Crystal, Space group, System, Method, Remark, Result
SrS6, C2/c, -, GGA-PBEsol, -, volume 24.7 Å³/atom
GaHg2CsSe4, I222, "(001) face, 9.1 Å slab", PET-OMat-S (machine-learned potential), -, surface energy 0.07 J/m2
bismuth pyrotitanate, C2/m, "(110) face, 5.6 Å slab", r2SCAN+D3(BJ), -, electron affinity 4.08 eV
ordered Cd0.4Hg0.6Se0.4Te0.2S0.4, Pm, -, GGA-PBEsol, -, energy of mixing from Cd2Hg3Se2Te3 and Cd2Hg3Se2S3 in the R3m structure 15.99 meV/atom
stannic sulfide, Pa-3, -, LDA, -, volume 20.9 Å³/atom
Ta7W5, Cmmm, "neutral Ta-on-W antisite (next to 8 Ta), 24-atom cell", HSE06, -, density of states within about 0.4 eV of the Fermi level 0.722 states/eV per atom
Pd5Pt, C2/m, "(010) face, 12.4 Å slab", r²SCAN, -, surface energy 1.79 J/m2
InAgSeSO8, Cm, -, r²SCAN, -, density 4.552 g/cm³; mean distance to the nearest neighbour 1.674 Å; lattice constant a 8.297 Å; lattice constant b 5.492 Å; lattice constant c 7.394 Å; β of the conventional cell 90.31 °
Al4Mn4W3CrMo4, P-43m, -, SevenNet-0 (machine-learned potential), not the ground state, bulk modulus 184 GPa
Ru3Cu2O8, C2/m, -, MACE-MPA-0 (machine-learned potential), doubtful: it relaxed to a cell whose proportions differ from the given one's by over 8%, bulk modulus 108 GPa
Cu2YLaSi2, P-3m1, "(11-20) face, 6.2 Å slab", HSE06, doubtful: it includes the strain energy of another functional's geometry, surface energy 1.57 J/m2
Mo5W6Nb, Immm, "(001) face, 13.4 Å slab", BEEF-vdW, doubtful, density of states within about 0.2 eV of the Fermi level 0.660 states/eV per atom
RuLaBa2S3O3, Fmm2, -, r²SCAN, -, net moment 0.30 μB/atom
Ni4PdCo2, R-3m, -, GGA-PBEsol, -, net moment 0.90 μB/atom
Mn5MoV4, P4/mmm, "(110) face, 6.0 Å slab", r2SCAN+rVV10, doubtful: it includes the strain energy of another functional's geometry, surface energy 2.59 J/m2
silver thioaluminate, Pna21, "(100) face, 6.6 Å slab", HSE06, -, mean distance to the nearest neighbour 2.282 Å; distance between the film's outermost nuclei 3.895 Å; shortest distance between two atoms 2.221 Å
ordered Cd0.25Zn0.75Se0.125S0.125Te0.75, Cm, -, HSE06, -, energy of mixing from CdZn3SeTe3 and CdZn3STe3 in the R3m structure -0.153 meV/atom
NiSnSb, R-3m, -, GGA-PBEsol, -, density of states within about 0.2 eV of the Fermi level 0.519 states/eV per atom
cesium strontium bromide, R3c, "(11-20) face, 4.2 Å slab", HSEsol, -, ionization energy 7.01 eV
ordered Sn0.25Ge0.75, I-42d, -, GGA-PBEsol, -, density of states within about 0.4 eV of the Fermi level 0.063 states/eV per atom
ordered In0.75Ga0.25P0.25As0.75, P1, -, HSE06, -, computed widest gap near the Fermi level 0.661 eV; computed gap between filled and empty levels 0.661 eV
GaNiPu, P31m, "point defect Ca_Pu, 1/9 substitution", rVV10, not the ground state; doubtful: it includes the strain energy of another functional's geometry, substitution energy 0.14 eV
Ni8Zr3Mg, Cm, "point defect V_Ni^{0} (site 4 of 4), 36-atom host supercell", r²SCAN, -, density of states within about 0.4 eV of the Fermi level 0.771 states/eV per atom
Ru3Ta5, P4/mmm, "(110) face, 6.7 Å slab", r²SCAN, -, surface energy 2.59 J/m2